DFT results

Calculations on the (010) facet of orthorhombic Ta2O5 (Cmmm) (13.1 Å film) with PET-OMat-S (machine-learned potential) yield a surface energy per unit area of 0.6 J/m².
With PBEsol, we obtain for the (100) facet of monoclinic CuPt (C2/m) (14.6 Å film) a surface energy per unit area of 2.2 J/m².
Calculations on N substituting for C (site 4 of 5) in SnSi4C5 (P3m1) (1 in 15) with PET-OMat-S+D3(BJ) (machine-learned potential) yield a ΔE_sub of -0.7 eV.
Calculations on the (11-20) surface of LaYO3 (P3m1) (5.7 Å film) with PBE0@PBE yield an ionization potential of 5.4 eV.